crystal & space group & theory & result \\
\hline
Mo$_{4}$Ni$_{3}$CrB$_{4}$ & Aem2, #39 & r²SCAN & mean bond length at the Ni site for 4-fold coordination 2.190 Å \\
NiCo$_{3}$W$_{3}$NbGe$_{4}$ & Pm, #6 & r²SCAN & mean bond length at the Ni site for 4-fold coordination 2.323 Å; mean bond length at the Co site for 4-fold coordination 2.325 Å \\
HfNbNiGe2 & C2/m & r²SCAN & mean bond length at the Ni site for 4-fold coordination 2.331 Å \\
PdNi$_{5}$Si$_{3}$ & Amm2, #38 & r²SCAN & mean bond length at the Ni site for 4-fold coordination 2.378 Å \\